Crystal; Space group; Theory; E_form [eV atom⁻¹]
Li4Fe3NiO8; R-3m; PBE+U; -1.8